DFT results

RPBE//r2SCAN+rVV10 gives the etch step (*Si)3SiH + Br2(g) → (*Si)3SiBr + HBr(g) (Br2 replacing H) on Si(111) with a full layer of H, one on each top Si atom (A = 1.15 nm² per surface cell) (remark: r2SCAN+rVV10 missed its lab check on barriers; a lower path may exist; other bonds change too; the products lie above the transition state; the saddle covers only part of the step) an activation barrier (from the adsorbed state) of 0.73 eV and a transition-state energy (relative to the separated reactants) of 0.87 eV. HSE06-D3(BJ)//r2SCAN+rVV10 with a ωB97M-V cluster correction predicts that the etch step (*NH)(*O)2SiF + HF(g) + HF(g) → (*NH)(*O)SiF2 + *OH + HF(g) (HF breaking the Si-O back bond, with a second HF as the proton's relay; NH in place of one of the site's O neighbours) on hydroxylated (101) face of α-cristobalite (SiO2) bearing 4.9 Q³ silanols per nm² (1.63 nm² slab model) (remark: r2SCAN+rVV10 missed its lab check on barriers; a higher saddle may lie on the way) has an activation barrier (from the adsorbed state) of 1.57 eV, a transition-state energy (relative to the separated reactants) of 0.37 eV and a reverse barrier (from the adsorbed products) of 0.64 eV.